DFT results

| Compound | Case | Theory | Remark | Core-level Y 3d5/2 binding-energy shift (relative to the substrate's own line) [eV] |
|---|---|---|---|---|
| fluorinated bixbyite Y2O3(111), with 3.1 bridging F per nm² | surface Y atom (bonded to 4 O and 2 F; 1.0 Å below the surface's top heavy atom; one of 3 alike) | HSE06 ΔSCF on r2SCAN+rVV10 geometries | its lab check passed, but had no case like this; less sure for a transition metal in a compound | 0.78 |